Calculated properties

* cesium thallium antimonide (CsTlSb) (P-1, triclinic): r2SCAN+rVV10 Vzz at the Sb nucleus 29.0 ×10²¹ V/m², asymmetry parameter of the electric field gradient at Sb 0.64, size of the Sb NMR quadrupolar coupling CQ 381 MHz, highest Sb NQR frequency 107 MHz
* scandium tin sulfide (Sc4SnS2) (Cmcm, orthorhombic): r2SCAN meta-GGA Vzz at the Sn nucleus 8.17 ×10²¹ V/m², asymmetry parameter of the electric field gradient at Sn 0.75, Vzz at the S nucleus -1.32 ×10²¹ V/m², asymmetry parameter of the electric field gradient at S 0.50, size of the S NMR quadrupolar coupling CQ 2.21 MHz, highest S NQR frequency 1.15 MHz
* Y2MgNiO6 (P21/c): r2SCAN+U Vzz at the Ni nucleus 1.07 ×10²¹ V/m², asymmetry parameter of the electric field gradient at Ni 0.10, size of the Ni NMR quadrupolar coupling CQ 4.18 MHz, highest Ni NQR frequency 2.09 MHz
* rubidium lithium thallium selenide (RbLiTl2Se2) (Pmc2_1, orthorhombic): r2SCAN+rVV10 Vzz at the Rb nucleus -3.66 ×10²¹ V/m², asymmetry parameter of the electric field gradient at Rb 0.34, size of the Rb NMR quadrupolar coupling CQ 11.8 MHz, highest Rb NQR frequency 6.01 MHz, Vzz at the Li nucleus 0.26 ×10²¹ V/m², asymmetry parameter of the electric field gradient at Li 0.04
* rubidium potassium cobalt oxide (RbKCoO3) (P2_1/m, monoclinic): r2SCAN+U Vzz at the Rb nucleus -3.00 ×10²¹ V/m², asymmetry parameter of the electric field gradient at Rb 0.44, size of the Rb NMR quadrupolar coupling CQ 9.67 MHz, highest Rb NQR frequency 4.99 MHz, Vzz at the K nucleus -2.56 ×10²¹ V/m², asymmetry parameter of the electric field gradient at K 0.14
* NaGdCoWO6 (P21): r2SCAN+U Vzz at the W nucleus 8.00 ×10²¹ V/m², asymmetry parameter of the electric field gradient at W 0.54
* potassium actinium plutonium telluride (K3AcPu2Te6) (C2/m, monoclinic): r2SCAN+rVV10 Vzz at the Ac nucleus 7.36 ×10²¹ V/m², asymmetry parameter of the electric field gradient at Ac 0.04
* calcium bismuth platinum oxide (CaBi2PtO6) (R3, rhombohedral): r2SCAN meta-GGA Vzz at the Ca nucleus 1.52 ×10²¹ V/m², asymmetry parameter of the electric field gradient at Ca 0.00, size of the Ca NMR quadrupolar coupling CQ 1.50 MHz, highest Ca NQR frequency 0.321 MHz
* lanthanum copper oxide (La3CuO) (Pnma, orthorhombic): r2SCAN meta-GGA Vzz at the Cu nucleus 3.38 ×10²¹ V/m², asymmetry parameter of the electric field gradient at Cu 0.76, size of the Cu NMR quadrupolar coupling CQ 18.0 MHz, highest Cu NQR frequency 9.81 MHz, Vzz at the O nucleus 0.99 ×10²¹ V/m², asymmetry parameter of the electric field gradient at O 0.27
* scandium silver germanide (Sc3Ag4Ge4) (Immm, orthorhombic): r2SCAN meta-GGA Vzz at the Ag nucleus -2.93 ×10²¹ V/m², asymmetry parameter of the electric field gradient at Ag 0.28
* Sc4SbTe2Se (P2/m, monoclinic): r2SCAN meta-GGA Vzz at the Sb nucleus 0.30 ×10²¹ V/m², asymmetry parameter of the electric field gradient at Sb 0.29, size of the Sb NMR quadrupolar coupling CQ 3.89 MHz, highest Sb NQR frequency 1.15 MHz, Vzz at the Se nucleus 1.49 ×10²¹ V/m², asymmetry parameter of the electric field gradient at Se 0.82
* C12H15ClN4O8 (P-1, triclinic): r2SCAN+rVV10 Vzz at the Cl nucleus 34.9 ×10²¹ V/m², asymmetry parameter of the electric field gradient at Cl 0.03, size of the Cl NMR quadrupolar coupling CQ 68.9 MHz, highest Cl NQR frequency 34.4 MHz